Mg in place of Hf in the a-HfO2 stack between TiN(001) electrodes, with an added 5.2 O/nm², 3.1 Å from the electrode's outer plane at interface 1, in the amorphous HfO2, at a site bonded to 1 N + 7 O, 8.6×10¹³ per cm²
functional: r2SCAN
remark: one site in one model; includes a wider rearrangement of the stack; only its sign was checked against measurements
ΔΦ_e, positive for increasing effective work function: 0.13 eV

N vacancy in TiN(001)/m-ZrO2(010)/TiN(001), 4.2 Å inside the electrode from interface 1, at a site bonded to 6 Ti, 9.2×10¹³ per cm²
functional: LAK
remark: one site in one model; the oxide holds a little charge at the Fermi level; only its sign was checked against measurements
ΔΦ_e, positive for increasing effective work function: -0.01 eV

V_N in the a-Al2O3/TaN(001) stack (two TaN(001) electrodes, O excess of 4.8 nm⁻²), 4.4 Å inside the electrode from interface 1, at a site bonded to 6 Ta, 8.0×10¹³ per cm²
functional: PBEsol
remark: one site in one model; only its sign was checked against measurements
ΔΦ_e, positive for increasing effective work function: 0.12 eV

C_O in the Ti3AlC(001)/a-HfO2/Ti3AlC(001) stack, in the electrode's outer plane at interface 1, at a site bonded to 1 Al + 2 Hf, 7.2×10¹³ per cm²
functional: HSE06
remark: one site in one model; the defect moves or rebonds away from this site; includes a wider rearrangement of the stack; another form of the defect shifts it differently; run without spin; only its sign was checked against measurements
ΔΦ_e, positive for increasing effective work function: 0.14 eV

interstitial hydrogen in an a-Al2O3 stack contacted on both sides by TiN(001) electrodes, 3.6 Å inside the electrode from interface 2, 8.6×10¹³ per cm²
functional: HSE06
remark: one site in one model; only its sign was checked against measurements
ΔΦ_e, positive for increasing effective work function: 0.02 eV

Al on the Hf site of an amorphous HfO2 film stacked between Pt(111) electrodes, 3.1 Å from the electrode's outer plane at interface 1, in the amorphous HfO2, at a site bonded to 6 O, 9.9×10¹³ per cm²
functional: HSE06
remark: one site in one model; run without spin; only its sign was checked against measurements
ΔΦ_e, positive for increasing effective work function: 0.20 eV

interstitial H in a stack of orthorhombic Hf0.5Zr0.5O2 between TiN(111) electrodes with 5.6 more O per nm², 2.6 Å inside the electrode from interface 1, 6.3×10¹³ per cm²
functional: PBEsol
remark: one site in one model; the oxide holds a little charge at the Fermi level; only its sign was checked against measurements
ΔΦ_e, positive for increasing effective work function: 0.02 eV

interstitial O in a stack of monoclinic HfO2(010) between W(110) electrodes with 5.6 more O per nm², 1.5 Å from the electrode's outer plane at interface 1, 9.4×10¹³ per cm²
functional: LAK
remark: one site in one model; only its sign was checked against measurements
ΔΦ_e, positive for increasing effective work function: 0.03 eV

La in place of Si in the a-SiO2 stack between TaN(001) electrodes, with an added 4.0 O/nm², 3.7 Å from the electrode's outer plane at interface 1, in the amorphous SiO2, at a site bonded to 4 O, 8.0×10¹³ per cm²
functional: HSE06
remark: one site in one model; includes another atom's leaving its site; only its sign was checked against measurements
ΔΦ_e, positive for increasing effective work function: -0.70 eV

an O vacancy in a stack of amorphous SiO2 between TiN(001) electrodes with 1.7 more O per nm², 2.0 Å from the electrode's outer plane at interface 1, at a site bonded to 2 Si + 1 Ti, 8.6×10¹³ per cm²
functional: r2SCAN
remark: one site in one model; only its sign was checked against measurements
ΔΦ_e, positive for increasing effective work function: 0.02 eV

O_i in the W(110)-electrode/amorphous Al2O3/W(110)-electrode stack with 6.2 nm⁻² of excess O, 1.4 Å from the electrode's outer plane at interface 1, 8.8×10¹³ per cm²
functional: PBEsol
remark: one site in one model; only its sign was checked against measurements
ΔΦ_e, positive for increasing effective work function: 0.17 eV

oxygen vacancy in an O-rich Mo(110)/m-HfO2(010)/Mo(110) stack (5.6 additional O per nm²), 1.9 Å from the electrode's outer plane at interface 1, at a site bonded to 2 Hf + 1 Mo, 9.4×10¹³ per cm²
functional: r2SCAN
remark: one site in one model; only its sign was checked against measurements
ΔΦ_e, positive for increasing effective work function: -0.06 eV

H on the O site of an amorphous Al2O3 film stacked between Mo(110) electrodes, 0.9 Å from the electrode's outer plane at interface 1, at a site bonded to 1 Al + 3 Mo, 8.9×10¹³ per cm²
functional: HSE06
remark: one site in one model; the defect moves or rebonds away from this site; includes a wider rearrangement of the stack; another form of the defect shifts it differently; only its sign was checked against measurements
ΔΦ_e, positive for increasing effective work function: -0.12 eV

O vacancy in a stack of amorphous HfO2 and amorphous SiO2 between TiN(001) electrodes with 1.7 more O per nm², 4.1 Å from the electrode's outer plane at interface 2 (with the amorphous SiO2), in the amorphous SiO2, at a site bonded to 2 Si, 8.6×10¹³ per cm²
functional: LAK
remark: one site in one model; only its sign was checked against measurements
ΔΦ_e, positive for increasing effective work function: 0.10 eV

O on N's site in a stack of amorphous Ta2O5 between TiN(001) electrodes, 4.2 Å inside the electrode from interface 1, at a site bonded to 6 Ti, 8.6×10¹³ per cm²
functional: PBEsol
remark: one site in one model; the oxide holds a little charge at the Fermi level; only its sign was checked against measurements
ΔΦ_e, positive for increasing effective work function: 0.01 eV

O vacancy in an O-enriched stack of amorphous SiO2 between Ru(0001) electrodes, 1.1 extra O per nm², 3.8 Å from the electrode's outer plane at interface 2, in the amorphous SiO2, at a site bonded to 2 Si, 10.5×10¹³ per cm²
functional: HSE06
remark: one site in one model; run without spin; only its sign was checked against measurements
ΔΦ_e, positive for increasing effective work function: 0.19 eV

C substituting for O in an orthorhombic Hf0.5Zr0.5O2 capacitor with W(001) electrodes, in the electrode's outer plane at interface 1, at a site bonded to 2 Hf + 1 W, 7.5×10¹³ per cm²
functional: PBEsol
remark: one site in one model; the defect moves or rebonds away from this site; the oxide holds a little charge at the Fermi level; only its sign was checked against measurements
ΔΦ_e, positive for increasing effective work function: 0.02 eV

interstitial O in a stack of monoclinic HfO2(001) between TaC(001) electrodes, 3.9 Å inside the electrode from interface 2, 7.5×10¹³ per cm²
functional: PBEsol
remark: one site in one model; only its sign was checked against measurements
ΔΦ_e, positive for increasing effective work function: 0.00 eV

O interstitial in a TaN(001)/amorphous HfO2/TaN(001) stack with 4.8 additional O per nm², 1.9 Å from the electrode's outer plane at interface 2, 8.0×10¹³ per cm²
functional: PBEsol
remark: one site in one model; includes a wider rearrangement of the stack; only its sign was checked against measurements
ΔΦ_e, positive for increasing effective work function: 0.14 eV

interstitial O in a stack of amorphous SiO2 between W(110) electrodes with 1.8 more O per nm², 1.2 Å from the electrode's outer plane at interface 1, 8.8×10¹³ per cm²
functional: LAK
remark: one site in one model; only its sign was checked against measurements
ΔΦ_e, positive for increasing effective work function: 0.09 eV

an O vacancy in a stack of amorphous Al2O3 between Pt(111) electrodes, 2.3 Å from the electrode's outer plane at interface 1, at a site bonded to 2 Al + 1 Pt, 9.9×10¹³ per cm²
functional: r2SCAN
remark: one site in one model; only metastable here; only its sign was checked against measurements
ΔΦ_e, positive for increasing effective work function: -0.24 eV

N on O's site in a stack of amorphous SiO2 between Mo(110) electrodes with 1.8 more O per nm², 1.5 Å from the electrode's outer plane at interface 1, at a site bonded to 2 Mo + 1 Si, 8.9×10¹³ per cm²
functional: LAK
remark: one site in one model; includes a wider rearrangement of the stack; only its sign was checked against measurements
ΔΦ_e, positive for increasing effective work function: -0.02 eV

N on the O site of an amorphous ZrO2 film stacked between Pt(111) electrodes, 1.0 Å from the electrode's outer plane at interface 1, at a site bonded to 1 Pt + 3 Zr, 9.9×10¹³ per cm²
functional: r2SCAN
remark: one site in one model; the defect moves or rebonds away from this site; includes a wider rearrangement of the stack; another form of the defect shifts it differently; only its sign was checked against measurements
ΔΦ_e, positive for increasing effective work function: -0.13 eV